## bare Si(100), with buckled dimers (p(2×2)), band of the antisymmetric deformation of CH3 bonded to N (mixed with the antisymmetric deformation of CH3 bonded to C; scissor of CH2 bonded to C and N; 10 modes per cell) at the reacting site after the step Hf(NEtMe)4 → Hf(NEtMe)3* + NEtMe*, 1.2 nm² cell
r2SCAN+rVV10 results
remark: not checked against measurements; this method's intensities are noisy on Si and Ge, and weak ones by twofold or more; the product may have lower forms
out-of-plane IR intensity per cell: 24 km/mol

## α-cristobalite SiO2(101) with 4.9 single silanols per nm², band of the antisymmetric C-H stretch of CH3 bonded to C (12 modes per cell) at the reacting site after the step O-H* + Mo(NtBu)2(NMe2)2 → O-Mo(NtBu)2(NMe2)* + HNMe2, 1.6 nm² cell
PBEsol results
remark: not checked against measurements; the product may have lower forms
out-of-plane IR intensity per cell: 30 km/mol